First-principles data

When the (100) facet of AlInMg (P4/nmm) (10.8 Å film) is calculated with LDA, the work function is 4.06 eV.
We ran PBEsol on the (001) facet of CoCrP (Pnma) (9.9 Å film) and found that its surface energy is 2.56 J/m².
When the (001) facet of InAg8Au2 (C2/m) (12.5 Å film) is calculated with AM05, the calculated band gap is 0.00 eV.
When the point defect Mg_Ag in AgPt3La4 (Pmm2) (1 in 4) is calculated with PBEsol, the density of states within about 0.4 eV of the Fermi level is 0.801 states/eV per atom.